First-principles data

the aqueous [Sb(H<sub>3</sub>SiO<sub>4</sub>)(OH)<sub>2</sub>(H<sub>2</sub>O)] complex (seesaw, singlet, ligand bound by 1 O, protonated at O ×3; ligand, in any protonation state: silicate) was studied in ωB97M-V/SMD//B3LYP-D4 with no outer waters, where its Wiberg bond order from Sb to the ligand's O equals 0.61, its Wiberg bond order from Sb to hydroxide equals 0.67 and its Wiberg bond order from Sb to water equals 0.15.